DFT results

Task: estimate the HSE06 result for KS4SiY in No. 4.
Answer: computed energy band gap 3.93 eV

Task: estimate the MACE-MPA-0 (machine-learned potential) result for Br5InK4(001) in No. 87 (film 9.8 angstroms in thickness).
Answer: E_surf 0.09 J/m²

Task: estimate the HSE06 result for TaVMoRu in P4mm.
Answer: D(E) averaged from about 0.4 eV below to about 0.4 eV above E_F 0.298 states/eV per atom

Q: What does PET-OMAD-S (machine-learned potential) give for Cd2MgSe2Te(11-20) in No. 156 (film 8.7 angstroms in thickness)?
A: The E_surf is 0.31 J/m².

Task: estimate the GGA-PBEsol result for a (100) film of ScPd7Ge2 (about 8 Å thick (on the ordered crystal's own axes)).
Answer: work function Φ 4.63 eV

Q: What does HISS give for a (010) slab of La2OS2 (thickness ≈ 8 Å, indices referred to the ordered cell, Se substituted for the outermost S)?
A: The ionisation energy is 5.55 eV.

Q: What does PET-OMat-S (machine-learned potential) give for a neutral Al-on-Pt antisite (4-fold site) in La2Pt3Al4Sn in P-4m2 (30-atom cell, from the pure elements)?
A: The defect formation energy is 1.40 eV.

Task: estimate the MS1 result for Fe4PdPt in No. 216.
Answer: D(E) averaged from about 0.4 eV below to about 0.4 eV above E_F 0.624 states/eV per atom, spin polarization ratio near the Fermi energy 6.51 % and largest local spin magnetic moment μ_spin 2.459 Bohr magnetons

Q: What does vdW-DF-cx give for N6TaTi5(010) in No. 12 (film 13.5 angstroms in thickness)?
A: The work function Φ is 2.92 eV.

Q: What does r²SCAN give for the Sr_La defect (10-fold site) in Ir2La3 in No. 148 (doped with 11.1% strontium)?
A: The D(E) averaged from about 0.4 eV below to about 0.4 eV above E_F is 0.671 states/eV per atom.

Task: estimate the r²SCAN result for Ag2AlPd2(110) in No. 139 (film 4.1 angstroms in thickness).
Answer: E_surf 1.31 J/m²

Q: What does HSE06 give for Ba2SrCl6 in P-62m?
A: The ΔH_f is -2.72 eV per atom.

Task: estimate the GGA-PBEsol result for Ca2Si2SrZn2(11-20) in No. 166 (film 10.4 angstroms in thickness).
Answer: D(E) averaged from about 0.2 eV below to about 0.2 eV above E_F 0.628 states/eV per atom

Task: estimate the LDA result for GeSn4Te5(11-20) in No. 166 (film 8.8 angstroms in thickness).
Answer: E_vac − E_CBM 4.30 eV

Task: estimate the LDA result for a freestanding sheet of Ge2SSe in No. 26 (3L).
Answer: harmonic mean of the directional hole effective masses 0.218 m_e

Task: estimate the BEEF-vdW result for Ge2PtS2Te2 in C2/m (remark: doubtful: it includes the strain energy of another functional's geometry).
Answer: ΔH_f -0.23 eV per atom

Task: estimate the r²SCAN result for a vanadium-for-Ta substitution in hexagonal B2Ta (1-in-8 replacement).
Answer: lattice parameter a 3.077 Å, c-axis lattice parameter 3.282 Å, mean distance between the dopant and its 12 nearest neighbours 2.393 Å and per-atom volume change ΔV/V_0 -1.545 %

Q: What does HSE06 give for In2NSc6(111) in No. 225 (film 5.1 angstroms in thickness)?
A: The computed energy band gap is 0.00 eV.

Q: What does OFR2 give for La5YSb6 in C2/m (remark: doubtful: it includes the strain energy of another functional's geometry)?
A: The ΔH_f is -1.40 eV per atom.

Task: estimate the HSE06 result for the neutral Zr_V defect in HfV4Zr in No. 216 (24-atom cell, μ_i = μ_i(pure element)) (remark: doubtful: it includes the strain energy of another functional's geometry).
Answer: defect formation energy 0.18 eV

Q: What does PET-OMAD-S (machine-learned potential) give for the neutral Ga_i defect in Al3Ga3InSb7 in No. 44 (28-atom cell, μ_i = μ_i(pure element))?
A: The defect formation energy is 1.04 eV.

Q: What does GGA-PBEsol give for Sb3Sn in No. 25?
A: The D(E) averaged from about 0.4 eV below to about 0.4 eV above E_F is 0.480 states/eV per atom.

Task: estimate the r²SCAN result for Al2CoCu3Ti2 in No. 6.
Answer: D(E) averaged from about 0.4 eV below to about 0.4 eV above E_F 0.642 states/eV per atom

Q: What does r2SCAN+rVV10 give for TaW in No. 227?
A: The ΔH_f is -0.07 eV per atom.